Crystal, Symmetry, System, Functional, Remark, Calculated band gap [eV]
Ta3W3Mo2, Immm, -, PBEsol, -, 0.00
MoPt3, P6_3/mmc, -, r2SCAN+rVV10, -, 0.00
CsMo3Te3, P6_3/m, -, HSE12s+SOC, -, 0.00
In2Al3Ga3P6Sb2, Cm, -, PBEsol, -, 0.00
protactinium tetrachloride (PaCl4), -, "(001) slab, approx. thickness 8 Å, F instead of the outermost Cl", PBEsol, doubtful, 0.00
Mg2Ag3In, P-3m1, -, HSE06, -, 0.00
Cs2HgBr, Cmcm, "(001) surface, 7.7 Å film", HSE06, -, 0.00
KLi2As, Pmmn, "(010) face, 9.9 Å thick layer", PBEsol+D3(BJ), -, 0.90